{"compound": "amorphous HfOF2", "system": "reaction Hf(NMe2)3* + F* → Hf vacancy + HfF(NMe2)3(g) at a top Hf atom (originally bonded to 6 F), 1.39 nm² cell", "method": "HSE06-D3(BJ)//r2SCAN+rVV10", "remark": "not checked against measurements; one site of one small amorphous model", "etch product desorption energy [eV]": 3.37}
{"compound": "fluorinated rutile SnO2 (110) facet with 9.3 × 10¹⁴ F atoms/cm²", "system": "reaction Sn(tfac)2* + 2 F* → Sn vacancy + SnF2(tfac)2(g) (tfac = trifluoroacetylacetonate) at a top Sn atom (originally bonded to 5 O and 1 F), 1.29 nm² cell", "method": "ωB97M-V//r2SCAN+rVV10", "remark": "not checked against measurements; a state may be metastable; sensitive to the slab's thickness", "etch product desorption energy [eV]": 3.07}
{"compound": "F-terminated α-Al2O3(0001) (10.2 F/nm²)", "system": "reaction Al(CH3CN)* + 3 F* → Al vacancy + AlF3(CH3CN)(g) at a top Al atom (originally bonded to 3 F and 3 O), in a rebuilt form of the surface, 1.37 nm² cell", "method": "rev-vdW-DF2//r2SCAN+rVV10", "remark": "not checked against measurements; the surface has many rebuilt forms, and lower ones may exist", "etch product desorption energy [eV]": 4.64}
{"compound": "fluorinated (111)-oriented slab of bixbyite In2O3 with 3.4 × 10¹⁴ fluorine atoms per cm²", "system": "reaction In(CH3COO)* + 2 F* → In vacancy + InF2(CH3COO)(g) at a top In atom (originally bonded to 3 O and 3 F), 1.78 nm² cell", "method": "rev-vdW-DF2//r2SCAN+rVV10", "remark": "not checked against measurements; a state may be metastable", "etch product desorption energy [eV]": 4.99}
{"compound": "β-ZrF4(100) with one added ZrF4 unit", "system": "reaction Zr(N2H4)2* + 4 F* → ZrF4(N2H4)2(g) at the added Zr atom (originally bonded to 6 F), 1.54 nm² cell", "method": "ωB97M-V//r2SCAN+rVV10", "remark": "not checked against measurements; a state may be metastable", "etch product desorption energy [eV]": 3.50}
{"compound": "HfF4(100) with one added HfF4 unit", "system": "reaction Hf(CO)* + 4 F* → HfF4(CO)(g) at the added Hf atom (originally bonded to 6 F), 1.52 nm² cell", "method": "rev-vdW-DF2//r2SCAN+rVV10", "remark": "not checked against measurements", "etch product desorption energy [eV]": 1.56}
{"compound": "CoCl2(10-14) with one added CoCl2 unit", "system": "reaction Co(NH3)* + 2 Cl* → CoCl2(NH3)(g) at the added Co atom (originally bonded to 4 Cl), 1.49 nm² cell", "method": "r2SCAN+rVV10", "remark": "not checked against measurements", "etch product desorption energy [eV]": 1.90}
{"compound": "FeF3(01-12) at its fivefold site", "system": "reaction FeCl2* + F* → Fe vacancy + FeFCl2(g) at a top Fe atom (originally bonded to 5 F), 1.33 nm² cell", "method": "rev-vdW-DF2//r2SCAN+rVV10", "remark": "not checked against measurements; a state may be metastable", "etch product desorption energy [eV]": 3.05}
{"compound": "(01-12) InF3 surface", "system": "reaction In(acnac)2* + F* → In vacancy + InF(acnac)2(g) (acnac = 4-iminopent-2-en-2-olate) at a top In atom (originally bonded to 6 F), 1.17 nm² cell", "method": "ωB97M-V//r2SCAN+rVV10", "remark": "not checked against measurements; a state may be metastable; crowded by its periodic images", "etch product desorption energy [eV]": 4.22}
{"compound": "(111) CaF2 surface", "system": "reaction CaI2* → Ca vacancy + CaI2(g) at a top Ca atom (originally bonded to 7 F), 1.52 nm² cell", "method": "rev-vdW-DF2//r2SCAN+rVV10", "remark": "not checked against measurements; a state may be metastable", "etch product desorption energy [eV]": 5.53}
{"compound": "bare (010) face of beta-phase Ga2O3", "system": "reaction Ga(dmae)3* + 3 H* (on O) → Ga vacancy holding 3 H + Ga(dmae)3(g) (dmae = 2-dimethylaminoethoxide) at a top Ga atom (originally bonded to 3 O), 1.37 nm² cell", "method": "r2SCAN+rVV10", "remark": "not checked against measurements; a state may be metastable; crowded by its periodic images; the surface is metastable, as it has a lower form", "etch product desorption energy [eV]": 5.31}
{"compound": "(10-14) FeCl2 surface", "system": "reaction Fe(CH3)* + Cl* → Fe vacancy + FeCl(CH3)(g) at a top Fe atom (originally bonded to 5 Cl), 1.50 nm² cell", "method": "RPBE//r2SCAN+rVV10", "remark": "not checked against measurements; includes a rearrangement of the surface; its electronic state is in doubt; the vacancy's form may be peculiar to r2SCAN+rVV10", "etch product desorption energy [eV]": -0.19}
{"compound": "α-AlF3(11-20)", "system": "reaction Al(HCOO)* + 2 F* → Al vacancy + AlF2(HCOO)(g) at a top Al atom (originally bonded to 5 F), 1.39 nm² cell", "method": "rev-vdW-DF2//r2SCAN+rVV10", "remark": "not checked against measurements", "etch product desorption energy [eV]": 4.03}
{"compound": "ScF3(100) surface at a six-coordinate site", "system": "reaction Sc(OCH3)3* → Sc vacancy + Sc(OCH3)3(g) at a top Sc atom (originally bonded to 6 F), 1.62 nm² cell", "method": "HSE06-D3(BJ)//r2SCAN+rVV10", "remark": "not checked against measurements; includes a rearrangement of the surface; the vacancy's form may be peculiar to r2SCAN+rVV10", "etch product desorption energy [eV]": 5.20}
{"compound": "a-SiO2 with free OH at 1.4 per nm²", "system": "reaction Si(CH3COO)4* + 4 H* (on O) → Si vacancy holding 4 H + Si(CH3COO)4(g) at a top Si atom (originally bonded to 4 O), 1.45 nm² cell", "method": "RPBE//r2SCAN+rVV10", "remark": "not checked against measurements; a state may be metastable; another Si also takes a fifth neighbour, which the equation doesn't show; one patch of a glass that a learned potential made; the site is in a strained three-membered ring; the surface is metastable, as it has a lower form", "etch product desorption energy [eV]": 0.66}
{"compound": "(10-14) MnCl2 surface", "system": "reaction Mn(SCH3)2* → Mn vacancy + Mn(SCH3)2(g) at a top Mn atom (originally bonded to 5 Cl), 1.58 nm² cell", "method": "r2SCAN+rVV10", "remark": "not checked against measurements", "etch product desorption energy [eV]": 3.51}
{"compound": "MgCl2(10-14)", "system": "reaction Mg(PF3)* + 2 Cl* → Mg vacancy + MgCl2(PF3)(g) at a top Mg atom (originally bonded to 5 Cl), 1.56 nm² cell", "method": "HSE06-D3(BJ)//r2SCAN+rVV10", "remark": "not checked against measurements", "etch product desorption energy [eV]": 3.58}
{"compound": "CuCl(110)", "system": "reaction Cu(CNCH3)* + Cl* → Cu vacancy + CuCl(CNCH3)(g) at a top Cu atom (originally bonded to 3 Cl), 1.60 nm² cell", "method": "RPBE//r2SCAN+rVV10", "remark": "not checked against measurements; the whole slab distorted, so it may not be the real surface", "etch product desorption energy [eV]": 0.16}
{"compound": "chlorinated (-111)-oriented slab of monoclinic HfO2 with 9.2 × 10¹⁴ chlorine atoms per cm²", "system": "reaction Hf(OH)3* + Cl* → Hf vacancy + HfCl(OH)3(g) at a top Hf atom (originally bonded to 4 O and 3 Cl), 1.31 nm² cell", "method": "r2SCAN+rVV10", "remark": "not checked against measurements; a state may be metastable; includes the strain of a crowded layer; may include a rearrangement of the surface", "etch product desorption energy [eV]": 3.88}
{"compound": "fluorinated m-HfO2(-111) with 18.3 F/nm²", "system": "reaction Hf(CH3COO)* + 3 F* → Hf vacancy + HfF3(CH3COO)(g) at a top Hf atom (originally bonded to 6 F; already out on the surface, 6.3 Å from its lattice site), in a rebuilt form of the surface, 1.31 nm² cell", "method": "rev-vdW-DF2//r2SCAN+rVV10", "remark": "not checked against measurements; the surface has many rebuilt forms, and lower ones may exist; the surface is metastable, as it has a lower form", "etch product desorption energy [eV]": 2.55}